compound, space group, case, method, remark, result
clean (100) surface of silicon with p(2×2) ordering of buckled dimers, -, "surface Si atom (bonded to 3 Si, and to Cl of the adsorbate; 0.3 Å below the adsorbate-free surface's top heavy atom) beside the adsorbed product of the step HfCl4 → HfCl3* + Cl*, adsorbed at a surface density of 0.85 × 10¹⁴ per cm²", r²SCAN+rVV10, the product may have lower forms, length of the shortest silicon–silicon bond 2.36 Å; largest bond length d(Si–Si) 2.40 Å; Si–Cl(ads) bond length 2.08 Å
reaction POBr2(g) + e⁻ → POBr⁻(g) + Br(g), -, -, B2GP-PLYP-D3(BJ)//ωB97X-D3(BJ), not checked against measurements, thermodynamic energy threshold E_thr at 0 K -0.46 eV
baddeleyite-type hafnium dioxide, -, "vacant Hf site (Va_Hf), net magnetization 0 μB (q = -2), 1 μB (q = -3), metastable geometry for q = -2", r2SCAN meta-GGA, "one charge is never the lowest (negative U); one vibration describes it poorly; from an extrapolated curve; such barriers missed their lab check, and real ones can be far lower", Marcus barrier for electron capture in charge state -2 0.03 eV
cubic Li2PdGa, F-43m, r2SCAN-optimized geometry, r2SCAN meta-GGA, -, "ρ₀ × λ, isotropic constant electron mean free path 8.26 ×10⁻¹⁶ Ω m²"
"Pbcn HfO2 with Sn on 6.25% of the cation sublattice and 3.12% of the O sublattice vacant, uncompensated", -, "zero stress, one Hf30Sn2O62 special quasirandom structure (SQS)", r²SCAN+rVV10, -, effective CN of Sn 4.3; mean bond length of tin atoms 2.203 Å; effective CN of Hf 5.7; mean bond length of hafnium atoms 2.074 Å; effective CN of O 2.9; mean bond length of oxygen atoms 2.078 Å
Si(001)-(2×1) with all other surface sites capped by H, -, "reaction SnH3* + H* → SnH2* + H2(g) (elimination from an adsorbed fragment; the group's H leaves with the other site's H) at neighbouring atoms of two dimers in one row (Ge-SnH3 and Ge-H), slab model with a 2.36 nm² lateral cell", r²SCAN+rVV10, -, ZPVE correction to the activation barrier -0.09 eV
amorphous In-Ga-Zn oxide (In:Ga:Zn = 2:1:1), -, "O atom (bonded to 2 In, 1 Ga and 1 Zn at 1.90 to 2.25 Å), defect-free, quenched sample 6", r2SCAN meta-GGA, such values missed their lab check; a learned potential made the glass, nuclear quadrupole coupling constant C_Q of ¹⁷O -2.68 MHz; EFG tensor asymmetry 0.65
OH-terminated amorphous InGaZnO4 (6.9 OH nm⁻²), -, "HfCl4 adsorbed on a full inhibitor layer of aniline (bound by aniline + OH* → C6H6N* + H2O; 4.3 per nm²), 1.16 nm² slab cell, gas phase at 10 Pa", transition-state theory on HSE06-D3(BJ)//r²SCAN+rVV10, not checked against measurements; one patch of a glass that a learned potential made; the slab has a lower form; with estimated vibrations, "log10(equilibrium coverage) of the molecularly adsorbed species at 250 °C, as a fraction of sites and with reactions neglected -7.0"
tetragonal (P42/nmc) ZrO2 with Ge on 3.12% of the cation sites and uncompensated vacancies on 3.12% of the O sites, -, "stress-free, one quasi-random Zr31GeO62 cell", r2SCAN meta-GGA, not checked against measurements, "minimum pseudocubic lattice parameter 5.093 Å; pseudocubic lattice parameter bpc, with apc ≤ bpc ≤ cpc 5.093 Å; pseudocubic long-axis length 5.219 Å"
BH2I adsorbed on the Mo (321) facet, -, -, detailed balance with unit sticking on rev-vdW-DF2, this method missed its lab check on binding energies, "desorption rate constant at 200 °C, log10(k/s⁻¹) -18.4; desorption rate constant at 300 °C, log10(k/s⁻¹) -12.3; desorption rate constant at 400 °C, log10(k/s⁻¹) -8.0"
amorphous Ta40W35Si25 with one added Rh atom, -, "relaxation started from the biggest holes in the network, averaged over sites", PBEsol on r²SCAN geometries, the same calculation in r2SCAN missed its lab check; a learned potential made the glass; other atoms move most in some hops; the glass settled further at some sites; single hops understate the barrier to diffusion, "minimum single-hop barrier 1.28 eV; transition-state solution energy for the easiest hop, relative to bulk rhodium 0.80 eV"
orthorhombic titanium disilicide, Cmcm, "free-standing 0.53 nm thick (001) film, 3 monolayers, 300 K, transport along [1-10]", r2SCAN meta-GGA, not checked against measurements, ballistic conductance normalised to width 4.46 G₀/nm; area-specific ballistic conductance G_bal/A 0.647 ×10¹⁵ S/m²; per-area ballistic conductance ratio (G/A)/(G/A)_bulk 2.72; σ/σ_bulk (same constant τ) 4.61
the reaction Ru(acac)3* + O* → Ru(acac)2* + CH3C(O)2CHC(CH3)O* on Ru(10-15), -, acac: acetylacetonate, RPBE//rev-vdW-DF2, this method puts whole depositions too far uphill, ΔE_rxn (species adsorbed separately) -0.12 eV
w-indium mononitride, -, "In-site Zn (Zn_In), charge state -1", r2SCAN meta-GGA, -, smallest eigenvalue of the on-site force-constant matrix of Zn 7.8 eV/Å²; intermediate principal on-site spring constant k_mid of zinc 7.8 eV/Å²; on-site spring constant k_max of zinc in the direction of greatest stiffness 8.1 eV/Å²
"silanol-terminated SiO2 (α-cristobalite, (101) face) with 4.9 single ≡Si–OH sites per nm²", -, "adsorbed product of the step O-SiMe3* + ZrCl4 → O-ZrCl3* + SiMe3Cl (earlier: SiMe3(NMe2) binds at O-H and loses NMe2 as HNMe2), adsorbed at a surface density of 0.61 × 10¹⁴ per cm²", r²SCAN on r²SCAN+rVV10 geometries, the product may have lower forms, vacuum-level shift upon adsorption (vs. the adsorbate-free surface) 0.39 eV
4H-SiC, P63mc, "B on C's site next to F on C's site, 4H polytype, charge +2, Cs symmetry, atom: the defect's F, with 1 Si as neighbours", r2SCAN meta-GGA, -, maximum eigenvalue of the atom's 3×3 on-site Hessian block (all other atoms frozen) 6.73 eV/Å²; self-force constant along the middle principal axis with the rest of the lattice frozen 3.33 eV/Å²; on-site force constant along the softest direction (all other atoms fixed) 3.15 eV/Å²